rev-vdW-DF2 gives the bond scission of adsorbed (CH$_3$)$_3$CNH$_2$ that gives (CH$_3$)$_3$CNH* and H* on molybdenum (111) (remark: this method missed its lab check) an activation barrier relative to the adsorbed reactant of 0.72 eV and a transition-state energy referenced to the vapor-phase reactant of -0.66 eV.
rev-vdW-DF2 gives the decomposition of adsorbed cyclo[C(CO)CHCHCHCH] to adsorbed cyclo[CCHCHCHCH] and adsorbed CO on Rh(211) (remark: this method missed its lab check) an activation barrier relative to the adsorbed reactant of 0.70 eV and a transition-state energy referenced to the vapor-phase reactant of -3.09 eV.
optB88-vdW//rev-vdW-DF2 predicts that the reaction Ti(CH3NCH2)(N(CH3)2)2(Cp)* → Ti(N(CH3)2)2(Cp)* + CH3NCH2* on Si-terminated C54-TiSi2(111) (remark: the same calculation in rev-vdW-DF2 missed its lab check) has an activation barrier relative to the adsorbed reactant of 1.59 eV.
optB88-vdW//rev-vdW-DF2 predicts that the bond scission of adsorbed SiCl(CH$_3$)$_2$ that gives Si(CH$_3$)$_2$* and Cl* on nickel (111) (remark: the same calculation in rev-vdW-DF2 missed its lab check) has an activation barrier relative to the adsorbed reactant of 0.07 eV.
RPBE//rev-vdW-DF2 predicts that the reaction HCHO* → CH2* + O* on Mo/N-terminated β-Mo2N(001) has an activation barrier relative to the adsorbed reactant of 0.96 eV and a transition-state energy referenced to the vapor-phase reactant of -0.41 eV.
RPBE//rev-vdW-DF2 predicts that the bond scission of adsorbed CH$_2$C(O)CHCO that gives CHC(O)CHCO* and H* on ruthenium (10-11) has an activation barrier relative to the adsorbed reactant of 0.86 eV.
rev-vdW-DF2 predicts that the reaction CH3C* → CH3* + C* on Ir(211) (remark: this method missed its lab check) has an activation barrier relative to the adsorbed reactant of 1.53 eV.
RPBE//rev-vdW-DF2 gives scission of surface-bound CH$_2$NH$_2$ into surface-bound CH$_2$ and NH$_2$ on the Ni/Si termination of NiSi(111) an activation barrier relative to the adsorbed reactant of 1.12 eV.
r2SCAN+rVV10//rev-vdW-DF2 predicts that the reaction Rh(acac)3* → Rh(acac)2* + acac* on Si-terminated MnP-type RhSi(011) (axes b < a < c) precovered with 2.5 N(CH3)2 per nm² (1.58 nm² cell, acac: acetylacetonate) (remark: the same calculation in rev-vdW-DF2 missed its lab check on clean surfaces' barriers; a lower path may have been missed) has an activation barrier relative to the adsorbed reactant of 0.90 eV.
r2SCAN+rVV10//rev-vdW-DF2 gives the reaction Al(CH3CH(CH3)O)(N(CH3)2)* → Al(CH3CH(CH3)O)* + N(CH3)2* on Al-terminated γ-TiAl(110) (remark: the same calculation in rev-vdW-DF2 missed its lab check; the slab's lower magnetic state isn't used) an activation barrier relative to the adsorbed reactant of 1.19 eV.
rev-vdW-DF2 gives Al–acac bond cleavage (Al(acac)* → Al* + acac*) on the Co(0001) facet (acac: acetylacetonate) (remark: this method missed its lab check; the barrier may be far too high, as the path may not begin at the reactant's lowest pose) an activation barrier relative to the adsorbed reactant of 1.58 eV.
rev-vdW-DF2 gives the elementary step CH$_2$NH$_2$* → CHNH$_2$* + H* on the Ni-terminated (100) surface of δ-Ni$_2$Si (axes b < a < c) (remark: this method missed its lab check) an activation barrier relative to the adsorbed reactant of 0.79 eV.
optB88-vdW//rev-vdW-DF2 gives the elementary step CH$_3$NH$_2$* + * → CH$_3$* + NH$_2$* on Si-terminated CoSi$_2$(111) (remark: the same calculation in rev-vdW-DF2 missed its lab check) an activation barrier relative to the adsorbed reactant of 1.87 eV and a transition-state energy referenced to the vapor-phase reactant of 0.72 eV.
RPBE//rev-vdW-DF2 gives HCO(a) → CH(a) + O(a) on NiAl(110)-Al/Ni an activation barrier relative to the adsorbed reactant of 0.80 eV.
optB88-vdW//rev-vdW-DF2 gives AlCl3* dissociation to AlCl2* + Cl* over Cu-precovered (21.9 nm⁻²), Al-terminated θ-CuAl2(001) (periodic surface cell of 1.46 square nanometres) (remark: the same calculation in rev-vdW-DF2 missed its lab check on clean surfaces' barriers; the surface itself rearranges; the layer rearranges into a lower form than its reference; an adsorbed state may be short-lived; the layer has a lower arrangement that the search missed; the barrier may be too high, as the path starts above the reactants' lowest state; the saddle has no imaginary mode on a rigid slab; counts from the reactant's rearranged layer; the top may be too high, as its layer is in a higher form than the reactant's; the layer is metastable; the saddle is mainly another motion than the bond's breaking) an activation barrier relative to the adsorbed reactant of 1.05 eV.
r2SCAN+rVV10//rev-vdW-DF2 gives the formation of 2 SiCl$_3$* from Si$_2$Cl$_6$* on the Si termination of TiSi(210) (cell axes ordered b < c < a) (remark: the same calculation in rev-vdW-DF2 missed its lab check; DFT didn't follow the whole path) an activation barrier relative to the adsorbed reactant of 0.68 eV and a transition-state energy referenced to the vapor-phase reactant of -0.30 eV.
r2SCAN+rVV10//rev-vdW-DF2 predicts that MoH* dissociation to Mo* and H* on the Si-terminated Mo$_3$Si(110) surface (remark: the same calculation in rev-vdW-DF2 missed its lab check) has an activation barrier relative to the adsorbed reactant of 0.50 eV.
RPBE//rev-vdW-DF2 predicts that the reaction Co(acac)2* → Co(acac)* + acac* on Al/Co-terminated CoAl(110) precovered with 5.0 CH3 per nm² (1.6 nm² cell, acac: acetylacetonate) (remark: may include the slab's own magnetism; the layer rearranges into a higher form than its reference, and a lower one may exist; getting through the layer probably has a higher barrier; only an estimate, as no saddle converged; the reactant is unbound in this method, so this means little) has an activation barrier relative to the adsorbed reactant of 1.33 eV.
RPBE//rev-vdW-DF2 gives the reaction WBr2* → WBr* + Br* on Si-terminated tetragonal WSi2(112) an activation barrier relative to the adsorbed reactant of 0.40 eV.
optB88-vdW//rev-vdW-DF2 predicts that the reaction (Cp)* → cyclo[CCHCHCHCH]* + H* on Hf/N-terminated HfN(100) (remark: the same calculation in rev-vdW-DF2 missed its lab check; the program warned about an electronic state) has an activation barrier relative to the adsorbed reactant of 1.56 eV.
rev-vdW-DF2 gives the reaction TiCpN* → Ti(Cp)* + N* on N/Ti-terminated TiN(100) (remark: this method missed its lab check) an activation barrier relative to the adsorbed reactant of 2.90 eV.
r2SCAN+rVV10//rev-vdW-DF2 gives the bond scission of adsorbed BHCl$_2$ that gives BHCl* and Cl* on copper (111) (remark: the same calculation in rev-vdW-DF2 missed its lab check) an activation barrier relative to the adsorbed reactant of 0.19 eV and a transition-state energy referenced to the vapor-phase reactant of -0.88 eV.
rev-vdW-DF2 gives CH$_3$C(CH)CH(a) → CH$_3$C(C)CH(a) + H(a) on Al$_3$Sc(111)-Al/Sc (remark: this method missed its lab check) an activation barrier relative to the adsorbed reactant of 1.45 eV.
RPBE//rev-vdW-DF2 gives the reaction CHC* → CH* + C* on N-terminated ε-TaN(10-11) an activation barrier relative to the adsorbed reactant of 2.35 eV.
r2SCAN+rVV10//rev-vdW-DF2 predicts that SiH$_3$Cl(a) → SiH$_2$Cl(a) + H(a) on the Si-terminated (10-12) face of TaSi$_2$ (remark: the same calculation in rev-vdW-DF2 missed its lab check; it probably has a faster way to split) has an activation barrier relative to the adsorbed reactant of 0.05 eV and a transition-state energy referenced to the vapor-phase reactant of -0.98 eV.
r2SCAN+rVV10//rev-vdW-DF2 predicts that H loss from cyclic C(CHC)CHCHCHCH* to cyclic C(CHC)CCHCHCH* and adsorbed H on Al-terminated RuAl(100) (remark: the same calculation in rev-vdW-DF2 missed its lab check; the program warned about an electronic state) has an activation barrier relative to the adsorbed reactant of 1.52 eV.
RPBE//rev-vdW-DF2 predicts that the elementary step CH$_3$CH* + * → CH$_3$* + CH* on Si-terminated NbSi$_2$(10-12) has an activation barrier relative to the adsorbed reactant of 1.85 eV.
RPBE//rev-vdW-DF2 predicts that the reaction CCHC* → CHC* + C* on Si-terminated HfSi(210) (axes b < c < a) has an activation barrier relative to the adsorbed reactant of 2.02 eV.
rev-vdW-DF2 gives the reaction SiF4* → SiF3* + F* on Si-terminated PtSi(011) (axes b < a < c) (remark: this method missed its lab check) an activation barrier relative to the adsorbed reactant of 0.83 eV and a transition-state energy referenced to the vapor-phase reactant of 0.62 eV.
optB88-vdW//rev-vdW-DF2 gives the reaction NiCp2* → Ni(cyclo[CCHCHCHCH])(Cp)* + H* on Si-terminated NiSi2(111) (remark: the same calculation in rev-vdW-DF2 missed its lab check) an activation barrier relative to the adsorbed reactant of 1.10 eV and a transition-state energy referenced to the vapor-phase reactant of -0.15 eV.
r2SCAN+rVV10//rev-vdW-DF2 predicts that scission of surface-bound CH$_2$NH into surface-bound CH$_2$ and NH on the Al/Rh termination of RhAl(110) (remark: the same calculation in rev-vdW-DF2 missed its lab check) has an activation barrier relative to the adsorbed reactant of 1.01 eV and a transition-state energy referenced to the vapor-phase reactant of -0.52 eV.
optB88-vdW//rev-vdW-DF2 gives the reaction Mo(CH3NCH2)(N(CH3)2)* → Mo(N(CH3)2)* + CH3NCH2* on Si-terminated tetragonal MoSi2(112) (remark: the same calculation in rev-vdW-DF2 missed its lab check) an activation barrier relative to the adsorbed reactant of 1.24 eV.